{"compound": "Hf₂TaNb₂C₅", "space_group": "C2/m", "system": "[100]–[010] shear strain: +1.12%", "method": "r²SCAN", "mean distance to the closest neighbouring atom [Å]": 2.245, "shortest Ta–neighbor distance in the first coordination shell [Å]": 2.229, "maximum first-shell bond length around tantalum [Å]": 2.251}
{"compound": "InGa₃Sb₄", "space_group": "R3m", "system": "at the lattice parameters of InAl₃Sb₄", "method": "GGA-PBE", "mean distance to the closest neighbouring atom [Å]": 2.711, "Ga-site bond length averaged over the 4 nearest neighbours [Å]": 2.714}
{"compound": "spinel CuRh₂Se₄", "system": "(110)-plane biaxial strain: +1%, cell clamped out of plane", "method": "GGA-PBEsol", "mean distance to the closest neighbouring atom [Å]": 2.424, "shortest Rh–neighbor distance in the first coordination shell [Å]": 2.477, "maximum first-shell bond length around rhodium [Å]": 2.479}
{"compound": "NaBiO₂", "space_group": "P2₁/m", "method": "GGA-PBE", "mean distance to the closest neighbouring atom [Å]": 2.204, "b-axis length [Å]": 3.452, "angle between the a and c axes of the conventional cell [degrees]": 113.1, "minimum nearest-neighbour distance for Bi [Å]": 2.152}
{"compound": "MgSiAs₂O₈", "space_group": "Amm2", "system": "+2% axial strain along [010] at fixed cross-section", "method": "r²SCAN", "mean distance to the closest neighbouring atom [Å]": 1.718, "shortest Si–neighbor distance in the first coordination shell [Å]": 1.788, "maximum first-shell bond length around silicon [Å]": 1.866}
{"compound": "Ti₂CGe MAX phase", "space_group": "P6₃/mmc", "system": "+3% axial strain along [0001] at fixed cross-section", "method": "r²SCAN", "mean distance to the closest neighbouring atom [Å]": 2.299, "shortest C–neighbor distance in the first coordination shell [Å]": 2.134, "maximum first-shell bond length around carbon [Å]": 2.134}
{"compound": "SiSSe", "system": "two-dimensional crystal, at the lattice parameters of GeSSe", "method": "GGA-PBE", "mean distance to the closest neighbouring atom [Å]": 2.436, "separation of the outermost nuclei along the surface normal [Å]": 2.698, "Si-site bond length averaged over the 6 nearest neighbours [Å]": 2.450}
{"compound": "Ta₂NbCN₂", "space_group": "Pm", "system": "at the lattice parameters of Ta₂VCN₂", "method": "r²SCAN", "mean distance to the closest neighbouring atom [Å]": 2.051, "Nb-site bond length averaged over the 6 nearest neighbours [Å]": 2.137}
{"compound": "rhombohedral perovskite BiAlO₃", "system": "[0001]–[11̄00] shear strain: +3.6%", "method": "GGA-PBE", "mean distance to the closest neighbouring atom [Å]": 1.975, "shortest O–neighbor distance in the first coordination shell [Å]": 1.888, "maximum first-shell bond length around oxygen [Å]": 2.058}
{"compound": "Sc₃In₂Al₃N₈", "space_group": "C2/m", "system": "[100]–[010] shear strain: +1.12%", "method": "GGA-PBEsol", "mean distance to the closest neighbouring atom [Å]": 2.106, "shortest N–neighbor distance in the first coordination shell [Å]": 2.021, "maximum first-shell bond length around nitrogen [Å]": 2.366}
{"compound": "PbSe", "space_group": "Fm3̄m", "system": "at the lattice parameters of PbS", "method": "r²SCAN", "mean distance to the closest neighbouring atom [Å]": 2.984, "Se-site bond length averaged over the 6 nearest neighbours [Å]": 2.984}
{"compound": "GeH₂", "space_group": "P4₃2₁2", "system": "[100]–[001] shear strain: +3.38%", "method": "rev-vdW-DF2", "mean distance to the closest neighbouring atom [Å]": 1.667, "shortest H–neighbor distance in the first coordination shell [Å]": 1.665, "maximum first-shell bond length around hydrogen [Å]": 1.671}
{"compound": "WMoSe₄", "system": "two-dimensional crystal, in-plane strain: +1%, biaxial", "method": "GGA-PBEsol", "mean distance to the closest neighbouring atom [Å]": 2.525, "separation of the outermost nuclei along the surface normal [Å]": 3.314, "shortest W–neighbor distance in the first coordination shell [Å]": 2.523, "maximum first-shell bond length around tungsten [Å]": 2.528}
{"compound": "HfWAl", "space_group": "P6̄m2", "system": "at the lattice parameters of TiWAl", "method": "GGA-PBEsol", "mean distance to the closest neighbouring atom [Å]": 2.618, "Hf-site bond length averaged over the 11 nearest neighbours [Å]": 2.783}
{"compound": "Pt₄Ge₃Si₃", "space_group": "Pm", "system": "[100]–[001] shear strain: +2.25%", "method": "GGA-PBEsol", "mean distance to the closest neighbouring atom [Å]": 2.433, "shortest Ge–neighbor distance in the first coordination shell [Å]": 2.410, "maximum first-shell bond length around germanium [Å]": 2.885}
{"compound": "TaNb₂N₃", "space_group": "Amm2", "system": "+4.5% axial strain along [010] at fixed cross-section", "method": "GGA-PBEsol", "mean distance to the closest neighbouring atom [Å]": 2.222, "shortest N–neighbor distance in the first coordination shell [Å]": 2.204, "maximum first-shell bond length around nitrogen [Å]": 2.265}
{"compound": "PbSiC₂", "space_group": "P3m1", "system": "at the lattice parameters of SnSiC₂", "method": "GGA-PBE", "mean distance to the closest neighbouring atom [Å]": 1.971, "Pb-site bond length averaged over the 4 nearest neighbours [Å]": 2.163}
{"compound": "YBiAl₂O₆", "space_group": "R32", "system": "at the lattice parameters of LaBiAl₂O₆", "method": "GGA-PBE", "mean distance to the closest neighbouring atom [Å]": 2.021, "Y-site bond length averaged over the 12 nearest neighbours [Å]": 2.710}
{"compound": "MnFe₄Pd₅", "space_group": "P2/m", "system": "at the lattice parameters of MnFe₄Ni₅", "method": "GGA-PBEsol", "mean distance to the closest neighbouring atom [Å]": 2.457, "Pd-site bond length averaged over the 12 nearest neighbours [Å]": 2.475}
{"compound": "TiO₂", "space_group": "Fd3̄m", "system": "at the lattice parameters of SnO₂", "method": "GGA-PBEsol", "mean distance to the closest neighbouring atom [Å]": 1.914, "Ti-site bond length averaged over the 4 nearest neighbours [Å]": 1.914}
{"compound": "In4TeS3", "system": "sheet, +3% biaxial strain in its plane", "method": "GGA-PBE", "mean distance to the closest neighbouring atom [Å]": 2.621, "separation of the outermost nuclei along the surface normal [Å]": 3.396, "shortest S–neighbor distance in the first coordination shell [Å]": 2.565, "maximum first-shell bond length around sulfur [Å]": 2.607}
{"compound": "In3GaTe2Se2", "space_group": "P3m1", "system": "+1.6% biaxial strain in the (0001) plane, other dimensions held", "method": "PBE+D3(BJ)", "mean distance to the closest neighbouring atom [Å]": 2.725, "shortest In–neighbor distance in the first coordination shell [Å]": 2.648, "maximum first-shell bond length around indium [Å]": 2.832}
{"compound": "K₂PO₃F", "space_group": "Pnma", "system": "+2.4% axial strain along [100] at fixed cross-section", "method": "r²SCAN", "mean distance to the closest neighbouring atom [Å]": 1.868, "shortest P–neighbor distance in the first coordination shell [Å]": 1.505, "maximum first-shell bond length around phosphorus [Å]": 1.653}
{"compound": "Hg2SeTe", "space_group": "P3m1", "system": "on the lattice of Cd2SeTe", "method": "DFT-LDA", "mean distance to the closest neighbouring atom [Å]": 2.645, "Hg-site bond length averaged over the 4 nearest neighbours [Å]": 2.684}